DFT results

PtSi2 (001) in Pnnm, no. 58, slab thickness = 12.5 Å by HSE12+SOC (remark: doubtful: it includes the strain energy of another functional's geometry) → surface energy per unit area 1.5 J/m^2
AlSb in F-43m, W substituting for Al, 1 in 27 by HSE06+SOC (remark: doubtful) → calculated widest gap in the density of states around EF 0.742 eV, calculated highest occupied to lowest unoccupied eigenvalue gap 0.742 eV; vs experimental value: undoped AlSb (F-43m): band gap = 1.65 eV (indirect)
ordered GaTe0.375Se0.625 in Cm, no. 8, two-dimensional crystal, 1 ML by r²SCAN+D3(BJ) (remark: doubtful) → CBM depth below vacuum 3.8 eV
rhombohedral holmium oxyfluoride (0001), slab thickness = 6.3 Å by PBEsol → highest spin magnetic moment among all atomic sites 3.861 Bohr magnetons